Simulation summary

At the r2SCAN+rVV10 level, the reaction Si-O + HCl → Si-Cl + H-O of one molecule with one Si-O bond in amorphous SiO2 of ordinary density, built by bond switching (at one 1.61 Å bond picked as typical, with the attacked Si bonded to 4 O, and the leaving O to 2 Si at an angle of 146° to the bond) (remark: this method missed its lab check on reaction energies; the glass is a bond-switching model; the attacked bond doesn't fully break) shows a ΔE_r with respect to the isolated gas molecule and the empty glass host (exothermic if < 0) of 1.16 eV.